[PET-OMat-S (machine-learned potential)] ZrCoNiZn (space group F-43m, #216), uniaxially strained by -0.5% along [111]: energy relative to the unstrained cell = 0.187 meV/atom, uniaxial stress, positive in tension = -0.884 GPa
[optB86b-vdW] beryllium hydride (BeH2) (space group I-42d, #122), uniaxially strained by -3.6% along [100]: energy relative to the unstrained cell = 2.188 meV/atom, uniaxial stress, positive in tension = -2.140 GPa
[r²SCAN] Ga3P2As (space group P3m1), +3% biaxial strain in the (0001) plane: energy relative to the unstrained cell = 21.03 meV/atom, mean in-plane stress, positive in tension = 5.192 GPa
[PET-OMat-S+D3(BJ) (machine-learned potential)] CuPN2 (space group I-42d), -1.6% biaxial strain in the (110) plane: energy relative to the unstrained cell = 6.418 meV/atom, mean in-plane stress, positive in tension = -6.793 GPa
[SevenNet-l3i5+D3(BJ) (machine-learned potential)] sulfur trioxide (SO3) (space group P2_1/c, #14), [001]–[010] shear strain: +1.5%: energy relative to the unstrained cell = 0.057 meV/atom, shear stress = 0.089 GPa
[r²SCAN] Li4AgCl5 (space group R3m, #160), uniaxially strained by -2% along [1-100]: energy relative to the unstrained cell = 0.524 meV/atom, uniaxial stress, positive in tension = -0.372 GPa
[PET-OMat-S (machine-learned potential)] ordered In0.8Ga0.2As0.2Sb0.8 (space group Imm2, #44), (001) biaxial strain, ε = +2.4%: energy relative to the unstrained cell = 6.430 meV/atom, mean in-plane stress, positive in tension = 1.258 GPa
[PBEsol] ordered K0.25Rb0.75SrBi (space group I4mm, #107), (001) biaxial strain, ε = +2.4%: energy relative to the unstrained cell = 3.101 meV/atom, mean in-plane stress, positive in tension = 0.429 GPa
[HSE06] CdHg5Te6 (space group P3m1, #156), +1.6% [0001] uniaxial strain, lateral dimensions fixed: energy relative to the unstrained cell = 1.819 meV/atom, uniaxial stress, positive in tension = 1.037 GPa
[PBEsol] Cs3PS3 (space group R3m, #160), uniaxially strained by -0.75% along [1-100]: energy relative to the unstrained cell = 0.085 meV/atom, uniaxial stress, positive in tension = -0.113 GPa
[LDA] SrPtTeO6 (space group P312, #149), -4.5% biaxial strain in (0001), no Poisson relaxation: energy relative to the unstrained cell = 69.83 meV/atom, mean in-plane stress, positive in tension = -19.69 GPa
[PET-OMAD-S+D3(BJ) (machine-learned potential)] HfSnS4 (space group P-3m1, #164), (0001) biaxial strain, ε = +1%: energy relative to the unstrained cell = 2.012 meV/atom, mean in-plane stress, positive in tension = 1.549 GPa